Calculated properties

| compound | symmetry | system | theory | remark | highest phonon wavenumber at q = 0 (without LO–TO splitting) [cm-1] |
|---|---|---|---|---|---|
| Si₅C | P3m1, No. 156 | under 6 GPa | MACE-MPA-0 (machine-learned potential) | without LO-TO splitting | 677 |
| LaRhPb₃ | I4mm, No. 107 | - | hybrid DFT (HSE06) | without LO-TO splitting | 197 |